Calculated properties

compound  symmetry  system  theory  remark  result
Ba2CdTe3 (barium cadmium telluride)  Pnma  V(Te)[0] defect (site 3 of 3), 48-site supercell  HSE06  -  calculated widest gap in the density of states around E_F 1.731 eV; calculated electronic gap between occupied and empty levels 1.731 eV
Ra2MgSb2 (radium magnesium antimonide)  Ibam  Sb(i)[0] defect, 30-site supercell  HSE06  doubtful: the moment doesn't fit the electron count, so bands are partly filled on this k-mesh  calculated widest gap in the density of states around E_F 0.281 eV; calculated electronic gap between occupied and empty levels 0.000 eV; total magnetic moment per cell 0.500 μ_B; highest spin moment of any atom 0.108 μ_B